## lithium tetraiodoaluminate (LiAlI4) in #82
LDA results
total magnetic moment per atom: 0.00 Bohr magnetons per atom

## LiBiSe2 in #141
HSE06 results
calculated Eg^dir: 1.02 eV